The (210) facet of V6NiSi (Pm-3) was studied in r2SCAN meta-GGA, where its surface energy equals 2.57 J/m².
Cs3BP2 (C2/c) was studied in r2SCAN meta-GGA, where its bulk modulus equals 16 GPa.
Within r2SCAN+rVV10, the (041) facet of HfTe5 (Cmcm) is found to have a surface energy of 0.23 J/m².
Sr23CaNi24O72 (Cm) was studied in r2SCAN+U, where its energy of formation equals -1.87 eV per atom.
The (011) facet of SrFe2(P2O7)2 (P-1) was studied in r2SCAN meta-GGA (remark: may be polar), where its surface energy equals 0.94 J/m².
Ag24Sb7PS32 (Cm) was studied in a learned potential, harmonic, on a structure that the potential relaxed and DFT didn't, where its lowest optical phonon at Γ (negative if imaginary) by a learned potential equals 12 cm⁻¹, its highest phonon at Γ without the LO shift by a learned potential equals 548 cm⁻¹, its lowest phonon among the waves that double the cell (negative if imaginary) by a learned potential equals 10 cm⁻¹, its most imaginary phonon (negative, or 0 if there is none) by a learned potential equals 0 cm⁻¹, its top of the phonon spectrum by a learned potential equals 551 cm⁻¹ and its mean phonon frequency by a learned potential equals 175 cm⁻¹.
Within HSE06 with spin-orbit coupling, CuHg2BSe4 (I-4) is found to have a linear coefficient of the conduction edge's spin splitting in HSE06 of 0.07 eV Å, a share of Rashba's pattern in the conduction edge's spins in HSE06 of 0.00 %, a share of the conduction edge's spins on one axis in HSE06 of 50 %, an overall share of the conduction edge's spins on one axis in HSE06 of 50 %, a valley splitting of the valence edge in HSE06 of 0.000 meV and an excess of the least direct gap over the band gap with spin-orbit coupling in HSE06 of 0.00 eV.
Ga on Si's site in SiO2 (Cm) was studied in r2SCAN, against HSE06's band edges, where its defect's acceptor level, above the valence-band top equals 3.03 eV and its defect's deepest level, from the nearer band edge equals 3.03 eV.
Within r2SCAN+rVV10, the (111) facet of CsCl-type CaHg is found to have a surface energy of 0.89 J/m².
CaZn3O4 (Pm-3m) was studied in r2SCAN meta-GGA, where its electronic permittivity by r2SCAN equals 4.80.
Within G0W0 from r2SCAN (with r2SCAN's spin-orbit coupling added), SrTa4O11 (P6322) is found to have a calculated least direct gap by G0W0 with spin-orbit coupling of 5.46 eV and a calculated excess of the least direct gap over the band gap by G0W0 with spin-orbit coupling of 0.21 eV.
The (11-2) facet of Cu2GeTeS2 (Cc) was studied in r2SCAN meta-GGA, where its surface energy equals 0.33 J/m².
Within r2SCAN meta-GGA, LaRh6AlGe3 (P-6m2) is found to have a bulk modulus of 185 GPa.
MgPd6Sn (P4/mmm) was studied in r2SCAN+rVV10, where its net moment equals 0.00 μB per atom.
Within r2SCAN+rVV10, Rh2CuSn2 (Pmma) is found to have a plasma frequency along a of 3.82 eV, a plasma frequency along b of 6.00 eV, a plasma frequency along c of 3.43 eV and a highest plasma frequency of any direction of 6.00 eV.
Within r2SCAN meta-GGA, Sc3AsS2 (Immm) is found to have a net moment of 0.00 μB per atom.